First-principles data

Mo2S2SeTe, sheet, +1.6% biaxial strain in its plane
functional: HSE
computed min. direct gap: 1.747 eV
E_strained − E_unstrained: 7.094 meV/atom
mean in-plane 2D stress (positive = tensile): 2.337 N/m

BiPTe₃ (#160)
functional: HSE06+D3
crystal density: 7.054 g/cm^3
mean NN distance: 2.883 Å
a-axis lattice constant: 4.112 Å
cell length c: 30.03 Å
average of the 6 shortest interatomic distances from the P site: 2.820 Å

CuInSn₆ (#148)
functional: r²SCAN+SOC
N(E) within ~0.2 eV of EF: 0.467 states/eV per atom

Sn₃Pt₂Se₁₀ (#164), +2% (0001) biaxial strain
functional: r²SCAN+D3(BJ)
out-of-plane strain normal to (0001): -2.716 %

In₃GaAl₂P₆ (#21)
functional: GGA-PBEsol
hole conductivity effective mass (directional harmonic mean): 0.223 mₑ

Pb₂AlNbO₆ (#225)
functional: HSE06+BSE
refractive index at 589 nm including excitonic effects: 2.657

Ni₇Zn (#225)
functional: LDA
N(E) within ~0.2 eV of EF: 1.312 states/eV per atom
spin polarization near the Fermi level: -59.30 %
highest spin magnetic moment among all atomic sites: 0.463 μB

Zr₂FeIr₂CoAl₂ (#115), [001] axis strained uniaxially by +0.5%
functional: PET-OMat-S (machine-learned potential)
atomic volume: 15.1 Å³ per atom

TlInMnSnI6 (R3)
functional: PBEsol+DMFT
largest paramagnetic-state d-shell local moment at long times: 4.859 μB
largest instantaneous d-shell moment m_inst: 4.874 μB

BaIrO₂ (#63), +1% (010) biaxial strain
functional: HSE12s
computed electronic band gap: 0.00 eV

MnAl₁₂ (#204), P = 5 GPa
functional: LDA
computed electronic band gap: 0.00 eV

Sr₂LuSbO₆ (#12)
functional: r²SCAN
incompressibility: 154 GPa

Li₃BiO₄ (#217), cell parameters taken from Li₃NbO₄
functional: GW (G₀W₀@r²SCAN)
photon energy at which the absorption coefficient reaches 10 μm⁻¹: 4.045 eV
589 nm reflectivity: 10.97 %
index of refraction at 589 nm: 1.990
589 nm extinction coefficient: 0.000
index of refraction at 193 nm: 1.672
193 nm extinction coefficient: 0.455

CaWMnP₂ (#119), [100] axis strained uniaxially by +1%
functional: r²SCAN
computed electronic band gap: 0.00 eV

Hf4TlGaN2 (P-6m2)
functional: HSE
computed electronic band gap: 0.00 eV

Ag₃TlTiS₄ (#215)
functional: HSE
computed min. direct gap: 3.078 eV
Hill shear modulus: 6.90 GPa
E_Hill: 19.37 GPa
second-order elastic constant C11: 54.60 GPa
second-order elastic constant C12: 23.23 GPa
second-order elastic constant C44: 3.69 GPa

B11 TiAu, under uniaxial strain of +1.6% in the [001] direction, other dimensions fixed
functional: CHGNet 0.3.0 (machine-learned potential)
remark: doubtful: it relaxed to a cell whose proportions differ from the given one's by over 8%
E_strained − E_unstrained: 2.419 meV/atom
applied uniaxial stress (σ > 0 for tension): 2.689 GPa

half-Heusler ErNiSb
functional: PBEsol+U+SOC
net magnetization: 0.95 Bohr magnetons per atom

MgGeAs₂ (magnesium germanium arsenide) (#122), +2.4% (100) biaxial strain
functional: GGA-PBEsol
atomic volume: 25.2 Å³ per atom

BaPbNCl (#25), P = 6 GPa
functional: HSE
atomic volume: 24.0 Å³ per atom

CrMn₃Ni₂ (#38), +2.4% equibiaxial strain in (001), other strain components zero
functional: PET-OMAD-S (machine-learned potential)
E_strained − E_unstrained: 20.41 meV/atom
average of the two in-plane principal stresses (tension taken as positive): 12.43 GPa

Ga₄Al₃SbAs₆ (#160)
functional: HSE
computed electronic band gap: 0.75 eV

Y2Pt10Zn3Ga (Amm2)
functional: PET-OMat-S (machine-learned potential)
incompressibility: 171 GPa

MgCd₆S₇ (#160)
functional: GGA-PBEsol
atomic volume: 24.5 Å³ per atom

Y₄Co₂Sn₅ (#12)
functional: GGA-PBEsol
frequency of the lowest Γ-point optical mode (negative values denote imaginary frequencies): 60.57 cm-1

Pt₃NiTe₈ (#166)
functional: HSEsol
computed electronic band gap: 0.00 eV

MnRh₂In₄ (#123)
functional: vdW-DF2
remark: doubtful: it includes the strain energy of another functional's geometry
ΔEf: 0.04 eV per atom

VCrC (#162)
functional: r²SCAN
N(E) within ~0.4 eV of EF: 0.687 states/eV per atom

CB₄Cl₆O (#160), under +1.5% shear between [112̄0] and [0001]
functional: r²SCAN+D3(BJ)
E_strained − E_unstrained: 0.058 meV/atom
shear stress: 0.057 GPa

TiMnFePt (#216), +2.25% equibiaxial strain in (001), other strain components zero
functional: GGA-PBEsol
net magnetization: 1.25 Bohr magnetons per atom

Co4Ag (R-3m)
functional: GGA-PBEsol
crystal density: 9.672 g/cm^3
mean NN distance: 2.432 Å
a-axis lattice constant: 2.556 Å
cell length c: 31.27 Å
average of the 12 shortest interatomic distances from the Ag site: 2.652 Å

La₂MnFe₃As₄ (#115)
functional: SOGGA
remark: not the ground state; doubtful: it includes the strain energy of another functional's geometry
ΔEf: -0.59 eV per atom